Crystal; Symmetry; Case; Functional; Remark; Result
cubic HfN; Fm-3m; tungsten-on-hafnium substitution (W_Hf); r²SCAN; -; "Bader charge on W 1.19 e; local magnetic moment on W 0.0 Bohr magnetons; Ω_rel -2.8 Å3; nearest W–N separation 2.29 Å"
TiB2; P6/mmm; W migration by the vacancy mechanism, on Ti's site, paired with a vacancy of Ti; r²SCAN; -; "q_Bader(W) at the transition state 0.97 e; magnetic moment of W at the transition state 0.23 Bohr magnetons; transition-state relaxation volume 5.9 Å3; shortest W–B separation in the transition-state geometry 2.06 Å; shortest W–Ti separation in the transition-state geometry 2.45 Å"
bare W(110); -; "W atom (in Cl3W; bonded to 3 Cl, and to 3 W of the surface) of reacted WCl5 (split into Cl3W (on W) and 2 × Cl (on W)), coverage 0.88 per nm²"; r2SCAN on r2SCAN+rVV10 geometries; other products may be lower; "Bader atomic charge q(W) in the electronic ground state 0.83 e; Bader charge on W in the core-hole state, including the charge of the hole 0.40 e; extra electrons in the adsorbate's Bader volumes with the core hole relative to the ground state (overestimate of charge transfer) 1.31"
2H-WSe2; P63/mmc; hydrogen-nitrogen pair (H_i–N_Se), 2H polytype, at the measured lattice, charge 0, atom: W with 1 N at 2.10 Å and 5 Se at 2.53 Å, 2.1 Å from the defect; r²SCAN; -; "ground-state q_Bader(W) 1.27 e; W Bader charge variation ΔQ with respect to the perfect lattice 0.17 e"